Computed values

According to ωB97X-D3(BJ), gaseous CoH(iPr-amd)⁺ (quintet, cation of: (N,N'-diisopropylacetamidinato)hydridocobalt) (remark: a ground state's spin is unsure) has a zero point energy (ZPE) of 6.831 eV.
According to LC-ωPBE-D3(BJ)/SMD//B3LYP-D4, Si-N bond breaking by H2O (H₃PO₄-assisted, aqueous, Si3N4 cluster model Si(NH₂)₃-NHSiH₃) (associative attack at 1 molar etchant, with 3 more water molecules included explicitly) (remark: this method missed its lab check) has a Gibbs free energy of association of the separated reactants into the reactant complex at 25 °C of -19.9 kJ mol⁻¹, a relative Gibbs energy of intermediate 1 (adduct, 25 °C, separated reactants = 0) of -26.1 kJ mol⁻¹, a ΔG(TS2, 2 H transfers) vs. separated reactants at 25 °C of -22.2 kJ mol⁻¹, a G_rel of intermediate 2 (adduct, 25 °C, reference: reactants at infinite separation) of -73.2 kJ mol⁻¹ and a Gibbs energy ΔG at 25 °C of the third intermediate (an adduct) referenced to infinitely separated reactants of -51.7 kJ mol⁻¹.
At the HSE06 on r2SCAN+rVV10 geometries level, zinc blende ZnS with Cd on 33.3% of the cation sites (stress-free, one quasi-random Zn32Cd16S48 cell) (remark: not checked against measurements) shows a relative energy with respect to the wurtzite phase of -2.7 meV per formula unit.
At the r2SCAN-D4/SMD//B3LYP-D4 level, the Si–O bond cleavage of Si(CH₂Cl)(CH₃)₂–OSiH₃ by HF together with H₃O⁺ in aqueous solution (cluster model of a silylated oxide or low-k dielectric film) (extra explicit H2O: 3, etchant: 1 mol/L, preassociated, pathway: direct, no adduct) (remark: this method missed its lab check; the change with temperature is unreliable) shows a log10 of the reaction rate per bond in 1/s from the Eyring equation at 80 °C with the preassociated etchant complex at 1 M of -0.7.
According to PBEsol on HSE06 geometries, S on O's site next to Sc on Hf's site in monoclinic HfO2 in P21/c (charge 0, spin 1/2, on the O site with 3 Hf at a mean 2.08 Å, about C1 symmetry, nucleus: Sc with 6 O at 2.06 to 2.39 Å and 1 S at 2.41 Å, part of the defect, 2.41 Å from the atom with the most spin) (remark: not checked against measurements; this charge is never the stable one) has an eQV_zz/h at the ⁴⁵Sc nucleus of 19.7 MHz.
At the r²SCAN level, a Ga atom (bonded to 4 O at 1.81 to 1.88 Å) in amorphous In-Ga oxide (In:Ga = 1:2) (defect-free, quenched sample 6) (remark: such values missed their lab check; a learned potential made the glass) shows a gallium-71 quadrupolar coupling C_Q of 25.1 MHz and an electric field gradient asymmetry parameter of 0.11.
According to r²SCAN, Nb in Im-3m (fully relaxed (112)[11-1] shear deformation) (remark: the structure may change to another form before the highest stress; past the first instability in r2SCAN) has a shear component of the Cauchy stress at an imposed shear strain of 31.5% of 12.5 GPa, a shear component of the Cauchy stress at an imposed shear strain of 35% of 13.4 GPa, a shear component of the Cauchy stress at an imposed shear strain of 38.5% of 13.9 GPa, a shear component of the Cauchy stress at an imposed shear strain of 42% of 14.0 GPa, a shear component of the Cauchy stress at an imposed shear strain of 43.8% of 13.8 GPa and a shear component of the Cauchy stress at an imposed shear strain of 45.5% of 12.3 GPa.
According to HSE06 (relaxed in HSE06), O_i in a-In-Ga-Zn-O (In:Ga:Zn = 2:1:3) (at a site where it rests at charge 0 as a peroxide ion, with O bonded to Zn at 2.01 Å, Ga at 2.13 Å, Zn at 2.39 Å, and O bonded to Zn at 1.98 Å, Zn at 2.09 Å, In at 2.50 Å) (remark: a learned potential made the glass; not checked against measurements, and a related check on crystals missed; one site in one model; includes a lasting rearrangement of the glass) has a (2-/1-) charge transition level below the CBM of 0.73 eV, a (2-/0) charge transition level above the VBM of 1.76 eV and a (2-/1-) charge transition level above the VBM of 1.44 eV.
According to r2SCAN on HSE06 geometries, a defect pair of Ge substituting for Zr and Nb substituting for Zr in monoclinic ZrO₂ in P2₁/c (charge 0, spin 1/2, about C1 symmetry, nucleus: Zr with 7 O at 2.05 to 2.28 Å, 3.65 Å from the atom with the most spin) (remark: hardly checked against measurements for such a metal; this charge is never the stable one; the isotropic part is numerically unsure by about 3 MHz; the isotropic part lacks core polarization; in a test radical the isotropic part was over 25% off the all-electron value) has a ⁹¹Zr Fermi contact term A_iso of -6.03 MHz.
According to HSE06 ΔSCF, an O atom (bonded to 1 Al at 1.81 Å, 1 Ga at 1.82 Å and 1 In at 2.24 Å; 1.9 Å from the defect's centre; 0.6 Å into the amorphous InGa3Zn2O8 from the interface) at an O vacancy (charge +2; 0.2 Å into the amorphous InGa3Zn2O8 from the interface) in a stack of amorphous InGa₃Zn₂O₈ with an amorphous Al₂O₃ overlayer (remark: atoms' shifts narrowly missed their lab check; one small model of the interface; includes a wider rearrangement of the stack) has an O 1s binding energy shift with respect to the same atom without the defect of 0.29 eV.
According to PBEsol on HSE06 geometries, a defect pair of Be substituting for Al and Zn substituting for Al in Al1 N1 (charge +1, spin 3/2, about Cs symmetry, nucleus: N with 1 Be at 1.77 Å, 2 Al at 1.92 Å and 1 Zn at 2.17 Å, 3.11 Å from the atom with the most spin) (remark: a lower, rearranged state exists; a state with opposed spins is lower; the ground state is unsure; not a gapped ground state in this method) has an isotropic hyperfine parameter A_iso of ¹⁴N of 4.15 MHz, a ¹⁴N anisotropic hyperfine constant b (A∥ = a + 2b) of 6.54 MHz, a ¹⁴N NQCC of 4.05 MHz and a Voronoi atomic spin population ρ of 0.492 electrons.
At the rev-vdW-DF2 level, the reaction Zr(CH3)* + H* → Zr* + CH4* on Al-terminated D023-ZrAl3(110) (remark: this method missed its lab check; the saddle is only one stage's, and another may be higher; a lower minimum lies just before the saddle; DFT didn't follow the whole path) shows an activation energy relative to the separately adsorbed reactants of 0.48 eV.